DFT results

Crystal; Space group; Case; Theory; Remark; Result; observed
AlB2-type YB2; P6/mmm; -; r²SCAN+SOC; -; E_f -0.64 eV atom⁻¹; -
Cs2SnGeF2Br4; Pm, #6; -; r2SCAN; -; E_f -1.82 eV atom⁻¹; -
Nb2W3Al; R-3m; on the lattice of Nb2V3Al; PBEsol; -; "density of states within about 0.2 eV of the Fermi energy 0.460 states/eV per atom; bare in-plane plasma frequency ω_p,ab 5.122 eV; direction-averaged resistivity scaling figure of merit (ρ_0λ) 11.24 10⁻¹⁶ Ω m²; bulk resistivity × MFP, basal plane 10.59 10⁻¹⁶ Ω m²; c-axis resistivity–mean free path product 12.81 10⁻¹⁶ Ω m²"; -
ordered Si0.5Sn0.5; Pmma, #51; under an applied pressure of 2 GPa; GFN1-xTB (tight binding); -; average volume per atom 26.2 Å³ per atom; -
HfPt2Ni; I4/mmm; -; r2SCAN; -; "density of states within about 0.2 eV of the Fermi energy 0.516 states/eV per atom; ⟨v_F⟩ 3.748 10⁵ m/s; direction-averaged ω_p 4.127 eV; bare in-plane plasma frequency ω_p,ab 3.991 eV; c-axis Drude plasma frequency 4.387 eV; direction-averaged resistivity scaling figure of merit (ρ_0λ) 15.09 10⁻¹⁶ Ω m²"; -
KAuSe; Cmcm; -; GW (G₀W₀@PBE); -; computed energy band gap 2.97 eV; -
ZnO; R3m, #160; -; LDA; -; computed energy band gap 0.72 eV; ZnO (phase not stated): band gap 3.35 eV (bulk literature value)
wurtzite MgTe; P63mc, #186; applied [11-20]–[1-100] shear of +1.5%; r2SCAN; -; "lowest optical phonon frequency at Γ (imaginary shown as negative) 41.25 cm-1; mean clamped-ion dielectric constant 4.951; zero-frequency electronic refractive index (directional average) 2.225"; -
HgSb2Se2Cl2; C2/m, #12; under biaxial strain of +2.4% in the (001) plane; r2SCAN; -; average volume per atom 30.2 Å³ per atom; -
Sc2HfIr2; P-3m1, #164; -; PET-MAD-S 1.6 (machine-learned potential); without LO-TO splitting; maximum zone-center phonon frequency (no LO-TO splitting) 250 cm-1; -
ordered Rb2Te0.5Se0.5; P4/mmm, #123; -; r2SCAN; -; CBM effective mass 0.33 m₀; -
Zr5In3; Cmmm, #65; -; r2SCAN; -; computed energy band gap 0.00 eV; -